Calculated properties

With rVV10, we obtain for C3H3BrO2 (Cmc21, #36) a median energy of the optical transitions of 7.733 eV.
With DFT (PBEsol), we obtain for Ag3GeF7 (R3m, #160) a median energy of the optical transitions of 7.059 eV.
With MGGAC, we obtain for orthorhombic cesium lead bromide (Pnma, #62) (-2.4% uniaxial strain along [010], other dimensions held) a median energy of the optical transitions of 7.170 eV.
With r2SCAN meta-GGA, we obtain for Cd6STe5 (P3m1, #156) a median energy of the optical transitions of 4.584 eV.
With r2SCAN meta-GGA, we obtain for ordered In0.8Al0.2P0.8Sb0.2 (Imm2, #44) (-3% biaxial strain in the (001) plane) a median energy of the optical transitions of 4.365 eV, an energy relative to the unstrained cell of 14.74 meV/atom and a mean in-plane stress, positive in tension of -3.097 GPa.
With r2SCAN meta-GGA, we obtain for Ba2Y2O5 (C2/m, #12) (on the lattice of Ba2Sc2O5) a median energy of the optical transitions of 9.302 eV.
With DFT-LDA, we obtain for ordered Sn0.25Ge0.5Si0.25Se2 (P-4, #81) a median energy of the optical transitions of 4.230 eV.
Calculations on Zr2N2Te (Immm) (+3% biaxial strain in the (001) plane, other dimensions held) with SOGGA11 yield a median energy of the optical transitions of 3.748 eV, an energy relative to the unstrained cell of 27.41 meV/atom and a mean in-plane stress, positive in tension of 7.375 GPa.
Calculations on Al3B3N3SbP2 (P31m) (+1.5% biaxial strain in the (0001) plane) with DFT (PBEsol) yield a median energy of the optical transitions of 5.147 eV, an energy relative to the unstrained cell of 6.143 meV/atom and a mean in-plane stress, positive in tension of 5.511 GPa.
Calculations on BeMg2SeTe2 (Imm2, #44) (-1.2% biaxial strain in the (010) plane) with DFT (PBEsol) yield a median energy of the optical transitions of 5.128 eV, an energy relative to the unstrained cell of 1.873 meV/atom and a mean in-plane stress, positive in tension of -0.908 GPa.
Calculations on YWAs3 (P21/m, #11) (-1% biaxial strain in the (001) plane) with MVS yield a median energy of the optical transitions of 1.438 eV.
Calculations on CH6N3O4Re (P-1, #2) (at 6 GPa) with r²SCAN+rVV10 yield a median energy of the optical transitions of 8.100 eV.
With r2SCAN meta-GGA, we obtain for BaSrLaTaO6 (Cm, #8) a median energy of the optical transitions of 8.574 eV.
Calculations on Sc6TeO12 (R-3, #148) (at 12 GPa) with DFT (PBEsol) yield a median energy of the optical transitions of 8.338 eV.
Calculations on PbTiO3 (lead titanate) (R-3c, #167) with DFT (PBEsol) yield a median energy of the optical transitions of 5.105 eV.
Calculations on LuSeH (P-6m2, #187) with r2SCAN meta-GGA yield a median energy of the optical transitions of 5.682 eV.
Calculations on SnO (tin monoxide) (Pca21, #29) with HSE06+BSE yield a median energy of the optical transitions of 3.909 eV.
Calculations on Mg2ZnCdO4 (C2/m) (on the lattice of Mg2ZnGeO4) with DFT (PBEsol) yield a median energy of the optical transitions of 8.149 eV.
With HSEsol, we obtain for Sr2HgGe (Fm-3m) a median energy of the optical transitions of 0.658 eV.
Calculations on MgAl2SnO6 (P-3m1) with r²SCAN+D3(BJ) yield a median energy of the optical transitions of 10.77 eV.
Calculations on Ca4HfPtO8 (P2/m, #10) (-1.5% biaxial strain in the (010) plane) with r2SCAN meta-GGA yield a median energy of the optical transitions of 8.257 eV, an energy relative to the unstrained cell of 5.472 meV/atom and a mean in-plane stress, positive in tension of -4.308 GPa.
With DFT (PBEsol), we obtain for ordered Li0.5K0.5PbCl3 (R3, #146) (on the lattice of LiAgPb2Cl6) a median energy of the optical transitions of 6.537 eV.
With r2SCAN meta-GGA, we obtain for ordered CdS0.8Se0.2 (I4/m, #87) (+2% uniaxial strain along [001], other dimensions held) a median energy of the optical transitions of 4.771 eV, an energy relative to the unstrained cell of 2.698 meV/atom and a uniaxial stress, positive in tension of 2.371 GPa.
With LAK, we obtain for B4BiAsSb2 (Amm2, #38) (-1.6% biaxial strain in the (001) plane) a median energy of the optical transitions of 5.304 eV.
With r²SCAN+rVV10, we obtain for Pb2HgO2Cl2 (C2/m) (+1.2% biaxial strain in the (010) plane) a median energy of the optical transitions of 6.622 eV, an energy relative to the unstrained cell of 0.772 meV/atom and a mean in-plane stress, positive in tension of 0.612 GPa.
With LAK, we obtain for SiSe2 (silicon diselenide) (Ibam, #72) a median energy of the optical transitions of 6.970 eV.
With DFT (PBEsol), we obtain for Y2TaNbO8 (P2) a median energy of the optical transitions of 8.129 eV.
With revTPSS, we obtain for Ga2HfO5 (Cmcm) a median energy of the optical transitions of 9.462 eV.
Calculations on Li3AsO4 (P-43n) (-3% biaxial strain in the (001) plane) with LAK yield a median energy of the optical transitions of 11.57 eV.
Calculations on Na2Se5 (C2/m) with MN15-L yield a median energy of the optical transitions of 3.233 eV.
Calculations on Rb3IrH6 (Fm-3m, #225) (at 3 GPa) with AK13 yield a median energy of the optical transitions of 10.13 eV.
Calculations on SO2 (sulfur dioxide) (Aea2, #41) (+1.6% uniaxial strain along [100]) with TASK yield a median energy of the optical transitions of 11.05 eV.